Calculated properties

[transition-state theory on rev-vdW-DF2//r2SCAN+rVV10] methylated amorphous SiO2 (a model of SiOCH), with 2.8 Si-CH3 and 1.4 OH per nm², reaction O-H* + Ru(EtCp)(dmpd) → O-Ru(dmpd)* + EtCpH (Ru(EtCp)(dmpd) = (2,4-dimethylpentadienyl)(ethylcyclopentadienyl)ruthenium), 1.45 nm² cell, gas at 10 Pa (remark: this method missed its lab check on sticking probabilities; one patch of a glass that a learned potential made; the slab may have a lower form): log10 of net reaction events per site per second at 150 °C, disregarding competing reactions = -17.2, log10 of net reaction events per site per second at 250 °C, disregarding competing reactions = -13.2, log10 of net reaction events per site per second at 350 °C, disregarding competing reactions = -10.4, log10 of net reaction events per site per second at 450 °C, disregarding competing reactions = -8.6
[optB88-vdW//r2SCAN+rVV10] adsorbate-free amorphous Al2O3, inhibitor layer of (dimethylamino)trimethylsilane (bound by SiMe3(NMe2) → SiC4H12N* + CH3*), surface cell area 1.11 nm² (remark: r2SCAN+rVV10 missed its lab check on layers' densities and losses; one more molecule would fit; one patch of a glass that a learned potential made): saturated surface coverage, with filling stopped when sites run out or the energy gain per further molecule is more than 0.6 eV below that of the first = 0.9 molecules per nm²
[transition-state theory on optB88-vdW//r2SCAN+rVV10] clean (0001) facet of Ru, reaction Ru(tmm)(CO)3 → Ru(tmm)(CO)2* + CO* (Ru(tmm)(CO)3 = tricarbonyl(trimethylenemethane)ruthenium) at a full inhibitor layer of 1-octanethiol (bound by OctSH → C8H17S* + ½ H2; 5.7 per nm²), cell footprint 1.57 nm², gas pressure set to 10 Pa (remark: not checked against measurements; a higher saddle may lie on the way; an unconfirmed saddle; the inhibitors move aside, over an unknown barrier; the product can fall back, so it assumes a further step that takes 1 s; with estimated vibrations): log10 of net reaction events per site per second at 150 °C, disregarding competing reactions = -40.0, log10 of net reaction events per site per second at 250 °C, disregarding competing reactions = -35.1, log10 of net reaction events per site per second at 350 °C, disregarding competing reactions = -31.7
[transition-state theory on r2SCAN+rVV10] bare (100) face of TiN, tris(acetylacetonato)iridium adsorbed, cell footprint 1.78 nm², gas pressure set to 10 Pa (remark: not checked against measurements; the adsorbed molecule has a nearly broken bond): log10 of the equilibrium site occupancy (fraction of sites) by the intact molecule at 250 °C, neglecting reactions = 0.0
[transition-state theory on rev-vdW-DF2//r2SCAN+rVV10] clean (111) facet of Pt, reaction MoO2(acac)2 → MoO(acac)2* + O* (MoO2(acac)2 = bis(acetylacetonato)dioxomolybdenum), cell footprint 1.67 nm², gas pressure set to 10 Pa (remark: this method missed its lab check on sticking probabilities; a higher saddle may lie on the way; an unconfirmed saddle; its electronic state is in doubt; the product can fall back, so it assumes a further step that takes 1 s; with estimated vibrations): log10 of net reaction events per site per second at 150 °C, disregarding competing reactions = -4.1, log10 of net reaction events per site per second at 250 °C, disregarding competing reactions = -5.3, log10 of net reaction events per site per second at 350 °C, disregarding competing reactions = -7.3, log10 of net reaction events per site per second at 450 °C, disregarding competing reactions = -8.7
[r2SCAN+rVV10] clean (100) facet of Cu, reaction RuO4 → RuO3* + O*, surface cell area 1.01 nm²: dTS(Ru–O) of the bond cleaved in the reaction = 2.25 angstrom, lower bound on the magnitude of the imaginary vibrational frequency at the transition state = 49 cm^-1, ΔE_ZPE of the transition state with respect to the isolated reactants = -0.05 eV
[r2SCAN+rVV10] disordered RuO2/Ru(0001) with 3.8 OH nm⁻², a stand-in for ruthenium's native oxide, reaction O-H* + RuCp2 → O-Ru(C5H5)* + CpH (RuCp2 = bis(cyclopentadienyl)ruthenium), surface cell area 1.57 nm² (remark: one patch of a glass that a learned potential made): partial charge of the reacting O atom at the transition state from Bader analysis = -1.01 e, partial charge of the reacting H atom at the transition state from Bader analysis = 0.40 e, partial charge of the reacting Ru atom at the transition state from Bader analysis = 0.87 e
[rev-vdW-DF2//r2SCAN+rVV10] bare cubic TaN(100), distorted, reaction Hf(NMe2)4 → C8H23HfN4* + H* (by C-H scission, with the H going to the surface's N; Hf(NMe2)4 = tetrakis(dimethylamido)hafnium), 1.54 nm² cell (remark: r2SCAN+rVV10 missed its lab check on barriers; its electronic state is in doubt; the ideal slab's distortion is peculiar to this cell): ΔE‡ relative to the separated reactants = -2.18 eV
[transition-state theory on optB88-vdW//r2SCAN+rVV10] amorphous HfO2 with 6.7 OH per nm², reaction O-H* + Hf(NMe2)4 → O-Hf(NMe2)3* + HNMe2 (Hf(NMe2)4 = tetrakis(dimethylamido)hafnium) at a full inhibitor layer of 1-octanethiol (bound by OctSH + OH* → C8H17S* + H2O; 4.2 per nm²), 1.19 nm² cell, gas at 10 Pa (remark: not checked against measurements; from a constrained structure, not a true saddle; one patch of a glass that a learned potential made; the final products' energy is unknown; with estimated vibrations): log10 of net reaction events per site per second at 150 °C, disregarding competing reactions = -60.5, log10 of net reaction events per site per second at 250 °C, disregarding competing reactions = -49.9, log10 of net reaction events per site per second at 350 °C, disregarding competing reactions = -42.8
[optB88-vdW//r2SCAN+rVV10] bare Mo(110), reaction Mo(CO)6 → Mo(CO)5* + CO* at a full inhibitor layer of 3-hexyne (bound by hexyne → C6H9* + ½ H2; 3.3 per nm²), 1.54 nm² cell (remark: not checked against measurements; an unconfirmed saddle): ΔE‡ relative to the separated reactants = 1.47 eV, surface reaction barrier starting from the adsorbed state = 2.06 eV, transition-state destabilization by the inhibitor (positive if raised), inhibited minus uninhibited surface at their respective best sites = 5.79 eV
[rev-vdW-DF2//r2SCAN+rVV10] clean (110) facet of W, reaction C8H18O3P* → C8H18O2P* + O* at a full inhibitor layer of octylphosphonic acid (bound by OctPO3H2 → PC8H18O3* + ½ H2; 5.4 per nm²), surface cell area 1.48 nm² (remark: r2SCAN+rVV10 missed its lab check on layers' densities and losses; the products may lie far above their lowest places): reaction energy excluding product desorption = -0.26 eV
[optB88-vdW//r2SCAN+rVV10] Si0.5Ge0.5(100)-(2×1), with one H on each dimer atom, reaction Ge-H* + Hf(NEtMe)4 → Ge-Hf(NEtMe)3* + HNEtMe (Hf(NEtMe)4 = tetrakis(ethylmethylamido)hafnium), 1.22 nm² cell (remark: not checked against measurements; one random arrangement of the alloy): energy change of reaction from isolated reactants to adsorbed products = -1.29 eV, energy of the separated products relative to the separated reactants = -0.62 eV, energy of desorption of the volatile product = 0.67 eV
[transition-state theory on r2SCAN+rVV10] hydroxylated rutile SnO2(110), with 4.7 terminal OH and 4.7 bridging OH per nm², reaction O-H* + RuO4 → O-RuO3(OH)*, 1.29 nm² cell, gas at 10 Pa (remark: this method missed its lab check on sticking probabilities; includes a surface proton's move; sensitive to the slab's thickness; the product is barely a minimum): common logarithm of the rate coefficient for the reverse process (per second) at 250 °C = 12.8
[transition-state theory on HSE06-D3(BJ)//r2SCAN+rVV10] amorphous MoO3 slab with a surface OH density of 4.1 per nm², modeling the native oxide on molybdenum, bis(ethylcyclopentadienyl)ruthenium adsorbed on a full inhibitor layer of aniline (bound by aniline + OH* → C6H6N* + H2O; 2.7 per nm²), surface cell area 1.46 nm² (remark: not checked against measurements; one patch of a glass that a learned potential made; with estimated vibrations): molecular desorption activation energy from the local Arrhenius slope at 250 °C = 0.93 eV, log10 k_des (k_des in s⁻¹) for desorption of the intact molecule at 150 °C = 7.2, log10 k_des (k_des in s⁻¹) for desorption of the intact molecule at 250 °C = 9.3, log10 k_des (k_des in s⁻¹) for desorption of the intact molecule at 350 °C = 10.7
[r2SCAN+rVV10] wurtzite-structure (B4) CoO(0001) with 5.7 bridging OH per nm², standing in for the native oxide of cobalt, reaction HfCl4 → HfCl3* + Cl* at a full inhibitor layer of 3-hexyne (bound by hexyne + H* → C6H11*; 2.8 per nm²), less one molecule per cell,, surface cell area 1.40 nm² (remark: not checked against measurements): ΔE‡ relative to the separated reactants = -2.81 eV, surface reaction barrier starting from the adsorbed state = 0.26 eV, transition-state destabilization by the inhibitor (positive if raised), inhibited minus uninhibited surface at their respective best sites = -0.05 eV, energy change of reaction from isolated reactants to adsorbed products = -2.96 eV
[transition-state theory on r2SCAN+rVV10] clean (0001) facet of Co, reaction Hf(NMe2)4 → C8H23HfN4* + H* (by C-H scission; Hf(NMe2)4 = tetrakis(dimethylamido)hafnium) at a full inhibitor layer of butanal (bound by butanal → C4H7O* + ½ H2; 6.1 per nm²), less one molecule per cell,, cell footprint 1.47 nm², gas pressure set to 10 Pa (remark: not checked against measurements; an unconfirmed saddle; the inhibitors move aside, over an unknown barrier; the reference layer relaxed to a lower form; with estimated vibrations): kB T² d ln k/dT for the reaction from the adsorbed state at 250 °C = 1.75 eV, log10 of the attempt frequency for reaction from the adsorbed state in s⁻¹ at 250 °C = 9.9, log10 of the rate constant from the adsorbed state in s⁻¹ at 250 °C = -7.0, log10 γ (γ = reaction probability per collision) at 250 °C = -21.8